DFT results

Si2C (disilicon carbide) in I41/amd; PBEsol; density of states within about 0.4 eV of the Fermi level 0.242 states/eV per atom
TaVN in P3m1, neutral N self-interstitial (N_i), 27 atoms per supercell; PBEsol; density of states within about 0.4 eV of the Fermi level 0.555 states/eV per atom
La5Al2Sn in I4/mcm, neutral La vacancy defect (Vac_La) (14-fold site), 32 atoms per supercell; HISS; density of states within about 0.4 eV of the Fermi level 0.747 states/eV per atom
Pd5AuCu2 in I4/mmm, Ag substituting for Cu (Ag_Cu), on 1 of 8 sublattice sites; r²SCAN; density of states within about 0.4 eV of the Fermi level 0.817 states/eV per atom
Ir2Si in Pnma, Pt substituting for Ir (site 1 of 2), 1 in 16; optB88-vdW; density of states within about 0.4 eV of the Fermi level 0.507 states/eV per atom
Zr3HfTi2Pd6 in Cmmm; HSE06; density of states within about 0.4 eV of the Fermi level 0.680 states/eV per atom; energy of mixing from ZrTiPd2 and ZrHfPd2 in the P4/mmm structure 2.603 meV/atom
YNi3Si3 in I4/mmm, neutral Ni vacancy defect (Vac_Ni) (5-fold site), 28 atoms per supercell; LDA; density of states within about 0.4 eV of the Fermi level 0.429 states/eV per atom
Mo3ReS6Se2 in Pmm2, neutral S-on-Se antisite, 24-atom cell; r2SCAN+D3(BJ) (remark: doubtful: the cells may differ in a second way, such as a distortion that only some of them made, so their differences needn't come from the stated change); density of states within about 0.4 eV of the Fermi level 0.173 states/eV per atom
MgRh2In in P4/mmm, neutral In-on-Mg antisite (In_Mg), 32 atoms per supercell; r²SCAN; density of states within about 0.4 eV of the Fermi level 0.303 states/eV per atom
Ti2W2N3 in I4/mmm; HISS; density of states within about 0.4 eV of the Fermi level 0.256 states/eV per atom
Pd2Cd5In in P3m1; AM05; density of states within about 0.4 eV of the Fermi level 0.310 states/eV per atom
LaYNiCu in Amm2, neutral Ni-on-Cu antisite (Ni_Cu), 24 atoms per supercell; HISS; density of states within about 0.4 eV of the Fermi level 0.633 states/eV per atom
D024 TiPd3, Au substituting for Ti (Au_Ti) (site 2 of 2), on 1 of 12 sublattice sites; HSE06; density of states within about 0.4 eV of the Fermi level 0.176 states/eV per atom
ZnGa5O8 in I-4m2, neutral O vacancy (next to 3 Ga and 1 Zn), 28-atom cell; PBEsol; density of states within about 0.4 eV of the Fermi level 0.106 states/eV per atom
Sc6RuBi2 in P-62m, neutral interstitial H atom (H_i), 27 atoms per supercell; PBEsol; density of states within about 0.4 eV of the Fermi level 0.914 states/eV per atom
Au5AgGa2 in I4/mcm; HSE06; density of states within about 0.4 eV of the Fermi level 0.199 states/eV per atom
Zr2Ta2WC5 in C2/m, neutral C vacancy defect (Vac_C) (next to 2 Ta and 4 Zr), 30 atoms per supercell; r²SCAN; density of states within about 0.4 eV of the Fermi level 0.305 states/eV per atom
MgPtSn in F-43m, neutral Sn vacancy, 24-atom cell; LAK (remark: doubtful); density of states within about 0.4 eV of the Fermi level 0.453 states/eV per atom
Cu3Sn in P63/mmc, As substituting for Cu (As_Cu), on 1 of 18 sublattice sites; PBEsol; density of states within about 0.4 eV of the Fermi level 0.279 states/eV per atom
NdAlGe2 in P-3m1; PBEsol; density of states within about 0.4 eV of the Fermi level 1.619 states/eV per atom; spin polarisation near the Fermi level 83.79 %; largest spin moment on one atom 3.318 μB
Sc2NiZn3 in R-3m, neutral Sc-on-Ni antisite (Sc_Ni), 24 atoms per supercell; TM; density of states within about 0.4 eV of the Fermi level 0.791 states/eV per atom
Sr7Bi3O2 in I4/mmm; r2SCAN+SOC; density of states within about 0.4 eV of the Fermi level 0.424 states/eV per atom
VMnCo6 in Amm2; PBEsol; density of states within about 0.4 eV of the Fermi level 1.294 states/eV per atom
Mn3Se4Te2 in P3m1; r2SCAN+rVV10; density of states within about 0.4 eV of the Fermi level 0.355 states/eV per atom; spin polarisation near the Fermi level 70.38 %; largest spin moment on one atom 3.574 μB